We ran r2SCAN ΔSCF on r2SCAN+rVV10 geometries on a Co atom (in C2CoNO3; bonded to N and 2 C, and to O of the surface) of the adsorbed product of the step Co(CO)3(NO) → Co(CO)2(NO)* + CO on hydroxylated monoclinic HfO$_{2}$($\bar{1}$11) surface (2.3 terminal OH/nm², 2.3 bridging OH/nm²) (surface coverage 0.76 nm⁻²) (remark: not checked against measurements; the product may have lower forms; less sure for a transition metal in a compound) and found that its initial-state effect on the cobalt 2p3/2 binding-energy shift with respect to Co bound to N and 3 C in gas-phase Co(CO)$_{3}$(NO) is -0.89 eV.
When a neutral Te atom on Si's site in clean Si(001) 2×1 surface terminated by two atomic layers of Ge (A = 2.36 nm² per surface cell) is calculated with rev-vdW-DF2//r2SCAN+rVV10 (remark: r2SCAN+rVV10 missed its lab check; its electronic state is in doubt; may include the trapping of the dopant's carrier), the energy change on moving the atom from the ninth to the fourth layer, between dimer rows is -0.52 eV.
When Re in solid solution in HfB$_{2}$ [P6/mmm] (chemical-potential range limited by precipitation of the pure elements or by vacancies forming spontaneously, without other compounds as competing phases) is calculated with DFT (r2SCAN) (remark: this method missed its lab check; may not be converged with the cell's size; this route is in doubt), the activation energy for Hf-vacancy-mediated diffusion at equilibrium under Hf-rich conditions, referenced to the most stable site is 9.84 eV and the activation energy for Hf-vacancy-mediated diffusion at equilibrium under B-rich conditions, referenced to the most stable site is 6.63 eV.
When a Zr–N defect pair (Zr$_\text{Sc}$–N$_\text{O}$) in cubic Sc$_{2}$O$_{3}$ (energetically preferred configuration in each charge state) is calculated with hybrid DFT (HSE06) (remark: not checked against measurements), the relaxation volume in charge state +1 with the Fermi level at the valence band maximum is 4.1 Å³ and the relaxation volume for q = +1, E$_{F}$ at the CBM is 5.4 Å³.
When a H–Si defect pair (H$_\text{i}$–Si$_\text{Ge}$) in Ge-I (at the measured lattice, charge 0, spin 1/2, about C3v symmetry, nucleus: Si with 1 H at 1.59 Å and 3 Ge at 2.37 to 2.38 Å, part of the defect, 3.32 Å from the atom with the most spin) is calculated with PBEsol on HSE06 geometries (remark: this charge is never the stable one; probably depends on the cell's size; the isotropic part lacks core polarization), the ²⁹Si a$_{iso}$ is -61.2 MHz and the ²⁹Si dipolar hyperfine coupling T (A∥ = a$_{iso}$ + 2T) is -7.22 MHz.
When the O interstitial in rhombohedral Sb$_{2}$Te$_{3}$ [R$\bar{3}$m] (each chemical potential set to the energy per atom of the pure element) is calculated with hybrid DFT (HSE06) (remark: an unsure finite-size correction; a lower state may be missing; not checked against measurements), the E$_{form}$ at the VBM (q = -2) is -0.27 eV.
When an O atom (bonded to 3 Ga and 1 Zn; 3.56 Å from the defect) at an O vacancy holding two H (charge +2; as one H on metal and a hydroxyl; the missing O was bonded to 3 Ga and 1 Zn; nearest metals Ga at 1.8 Å, Ga at 2.0 Å, Ga at 2.4 Å, Zn at 2.7 Å and Ga at 3.5 Å) in amorphous 1:4:1 indium-gallium-zinc oxide is calculated with DFT (r2SCAN) (remark: not checked against measurements; a learned potential made the glass; without the cell's charged background, about 0.2 eV higher per unit of positive charge; with the core hole its sign may differ), the initial-state O 1s core-level binding energy shift relative to the O average in the defect-free film is 0.51 eV and the ΔE$_{B}$(O 1s, initial state) with respect to the same site in the defect-free cell is 0.19 eV.
When a C–Al defect pair (C$_\text{Si}$–Al$_\text{Si}$) in beta-Si$_{3}$N$_{4}$ (energetically preferred configuration in each charge state) is calculated with hybrid DFT (HSE06) (remark: the pair may not be bound; the supercell may bias an open shell's anisotropy; not checked against measurements), the strain derivative of the defect formation energy, dE_f/dε, for biaxial tension in the (001) plane, q = -2, E$_{F}$ at the VBM is 132 meV/%, the minimum ∂E$_{form}$/∂ε over orientations, uniaxial tension along [100] with lateral relaxation, charge state -2, Fermi level at E$_{v}$ is 2 meV/% and the maximum strain derivative of the defect formation energy over orientations, uniaxial tension along [100], charge state -2, Fermi level at the VBM is 80 meV/%.
We ran r2SCAN ΔSCF on Re at the Al position in α-Al$_{2}$O$_{3}$ (charge +4, atom: Al with 6 O at 1.76 to 2.20 Å, 2.9 Å from the defect) (remark: such values missed their lab check, which had only other elements) and found that its ΔBE(Al 2p) vs. defect-free bulk is 2.05 eV, its initial-state contribution to the Al 2p core-level shift relative to the perfect crystal is 2.09 eV and its final-state contribution to the Al 2p core-level shift relative to the perfect crystal is -0.04 eV.
When the S interstitial in VSi$_{2}$ [P6$_{2}$22] (lowest-energy site, S coordinated by 4 Si and 4 V, relative to gas-phase S$_{2}$) is calculated with DFT (r2SCAN) (remark: not checked against measurements), the heat of solution without zero-point correction is 4.76 eV and the ZPE-corrected solution energy is 4.80 eV.
We ran r2SCAN+rVV10 on the removal of one surface atom as TiF4(g) on fluorinated anatase TiO2(001), with 4.7 terminal F per nm², after adsorbing 0.8 HF per nm² (1.28 nm² cell) (remark: not checked against measurements; a rebuilt layer, which a real surface needn't reach; an upper bound) and found that its energy required for removal at the least strongly held site found, any ligands being taken from the surface is 4.61 eV.
We ran DFT (r2SCAN) on Cl on O's site in amorphous Ga-Zn oxide (Ga:Zn = 2:1) (at an O site originally bonded to Ga at 1.84 Å, Ga at 1.88 Å, Zn at 1.96 Å) (remark: a learned potential made the glass; not checked against measurements; one site in one model) and found that its Fermi level, counted upwards from the conduction band minimum, at which the ion takes two electrons and parts into a neutral O vacancy and a distant ion (charge +1) is 0.33 eV.
When a Fe–Ca defect pair (Fe$_\text{Ga}$–Ca$_\text{Ga}$) in monoclinic Ga$_{2}$O$_{3}$ (charge +1, spin 3/2, on the Ga site with 6 O at a mean 2.00 Å and the Ga site with 6 O at a mean 2.00 Å, about C1 symmetry, nucleus: Ca with 6 O at 2.14 to 2.35 Å, part of the defect, 3.13 Å from the atom with the most spin) is calculated with PBEsol on HSE06 geometries (remark: the ground state is unsure), the C$_{Q}$(⁴³Ca) is -3.97 MHz and the integrated spin magnetization in the atom's Voronoi volume is 0.006 electrons.
When Si$_{3}$Ge (P-4m2) with a substitutional Te concentration of 1.9×10²⁰/cm³ (0.521% of Si lattice sites) (ordered alloy, charge-neutral dopants repeated periodically, Si_2Ge_2-coordinated site, cell at the pristine-host r2SCAN lattice, site symmetry mm2 (C2v), spin-orbit omitted) is calculated with LAK on r2SCAN geometries (remark: not checked against measurements; another form is close in energy, and other methods may prefer it; one dopant per cell can't show mixed charge states), the free-electron count per dopant is 1.
When a shorted FeCAP made of (001)-oriented Pca21 Hf$_{0.5}$Zr$_{0.5}$O$_{2}$ and Cr(110) electrodes (8 cation planes thick, ordered alloy, bcc Cr strained to fit the film, abrupt single-domain model, polarization counted from cubic fluorite, at the interface that the polarization points away from) is calculated with r2SCAN+rVV10 (remark: not checked against measurements; the electrode is strained by up to 5.4%), the height of the first electrode layer above the film's outermost cations is 2.71 Å, the buckling of the interfacial electrode plane is 0.30 Å, the Bader charge summed over the near half of the electrode, per interface area is 3.56 e/nm², the average Bader charge per O atom in the film's outermost O layer is -1.30 e and the maximum vertical offset Δz of the film's O from its outermost cations (positive toward the electrode) is 1.41 Å.
When an O atom (bonded to 1 In, 1 Ga and 1 Zn; 2.98 Å from the defect) at an O vacancy with one H 2.1 Å away (charge -1; as H on metal; the missing O was bonded to 1 Ga and 3 Zn; the metals nearest to the vacant site are Ga at 1.5 Å, Zn at 1.7 Å, Zn at 1.8 Å, Zn at 2.0 Å and Zn at 3.3 Å) in amorphous 1:1:2 indium-gallium-zinc oxide is calculated with DFT (r2SCAN) (remark: not checked against measurements; a learned potential made the glass; it may ionize in a larger cell; metals trap two of the electrons, and in HSE06 such forms are almost never as stable as charge +1; without the cell's charged background, about 0.2 eV higher per unit of positive charge; with the core hole its sign may differ), the initial-state O 1s core-level binding energy shift relative to the O average in the defect-free film is -0.11 eV and the ΔE$_{B}$(O 1s, initial state) with respect to the same site in the defect-free cell is -0.02 eV.
We ran hybrid DFT (HSE06) on an Y–Ta defect pair (Y$_\text{Zr}$–Ta$_\text{Zr}$) in monoclinic ZrO$_{2}$ [P2$_{1}$/c] (charge +1, spin 1/2, about C1 symmetry, nucleus: O with 3 Zr at 2.07 to 2.18 Å, 2.68 Å from the atom with the most spin) and found that its principal component of A(¹⁷O) with the smallest absolute value is 0.44 MHz, its intermediate-magnitude principal value of the ¹⁷O hyperfine tensor is 0.60 MHz, its principal component of A(¹⁷O) with the largest absolute value is -30.7 MHz and its core-polarisation term of the isotropic ¹⁷O HFCC is 8.78 MHz.
When a C atom (bonded to 3 H and N; one of 2 alike) of intact adsorbed SiMe3(NMe2) on bare Si0.5Ge0.5(100), with buckled dimers (p(2×2)) (coverage 0.82 per nm²) is calculated with HSE06 ΔSCF on r2SCAN+rVV10 geometries (remark: not checked against measurements; one random arrangement of the alloy), the C 1s binding energy shift vs. C bound to 3 H and N in gas-phase DMATMS is -0.14 eV.
We ran DFT (r2SCAN) on a Mg–C defect pair (Mg$_\text{B}$–C$_\text{B}$) in BN [F$\bar{4}$3m] (charge 0, Cs symmetry, atom: the defect's C, with 4 N as neighbours) and found that its ω$_{E}$ (stiffest axis, all other atoms clamped) is 1024 cm⁻¹, its Einstein wavenumber along the intermediate principal axis (all other atoms fixed) is 927 cm⁻¹ and its single-atom vibrational frequency in the softest direction with all other atoms frozen is 911 cm⁻¹.
When the CH$_{3}$C(O)CHC(CH$_{2}$)O elimination step Cu(CH$_{3}$C(O)CHC(CH$_{2}$)O)* ⟶ Cu* + CH$_{3}$C(O)CHC(CH$_{2}$)O* on an η2-CuAl(001) slab with mixed Al/Cu termination (lattice axes b < c < a) is calculated with r2SCAN+rVV10//rev-vdW-DF2 (remark: this method puts whole depositions too far uphill), the reaction energy with each species adsorbed separately is 0.18 eV.
When the reaction Ir(acac)(CO)2* → Ir(acac)(CO)* + CO* on Ir(111) precovered with 5.6 CO per nm² (1.61 nm² cell, acac: acetylacetonate) is calculated with rev-vdW-DF2, the transition-state Ir–C bond length for the bond being broken is 3.09 Å, the magnitude of the imaginary vibrational wavenumber at the saddle point, slab kept rigid is 50 cm⁻¹, the net Bader charge of the adsorbate at the transition state is 0.03 e and the change in forward activation energy on including zero-point energy is -0.03 eV.
When Si-Si scission of SiF$_{3}$-SiH$_{2}$PH$_{2}$ by OH⁻, aqueous phase, P:Si cluster model (3 additional explicit H₂O, etchant at 1 mol L⁻¹, associative reaction path) is calculated with ωB97M-V/SMD//B3LYP-D4 (remark: this method missed its lab check; no saddle was found, so a constrained structure stands in for it), the electronic energy of TS1 (Si–O bond formation and H transfer) relative to the separated reactants is -27.4 kJ mol⁻¹.
When Mg- and Ta-codoped o-Hf$_{0.5}$Zr$_{0.5}$O$_{2}$ (Pca2₁), Mg at 3.12% and Ta at 6.25% of the cation sublattice (zero external stress, random alloy modelled by one Zr$_{15}$Hf$_{14}$Ta$_{2}$MgO$_{64}$ SQS) is calculated with r2SCAN+rVV10 (remark: not checked against measurements), the unit-cell dimension a is 5.242 Å, the b-axis lattice parameter is 5.024 Å and the unit-cell parameter c is 5.053 Å.
We ran G0W0@ωB97X-D3(BJ)//ωB97X-D3(BJ) on gaseous YH(NEtMe)2 (name: bis(ethylmethylamido)hydridoyttrium) (remark: not checked against measurements) and found that its E$_{B}$ of occupied level 13 (numbered from the HOMO, degenerate levels grouped) is 14.9 eV, its E$_{B}$ of occupied level 14 (numbered from the HOMO, degenerate levels grouped) is 15.4 eV, its E$_{B}$ of occupied level 15 (numbered from the HOMO, degenerate levels grouped) is 15.8 eV, its E$_{B}$ of occupied level 16 (numbered from the HOMO, degenerate levels grouped) is 18.9 eV, its E$_{B}$ of occupied level 17 (numbered from the HOMO, degenerate levels grouped) is 19.1 eV and its E$_{B}$ of occupied level 18 (numbered from the HOMO, degenerate levels grouped) is 21.3 eV.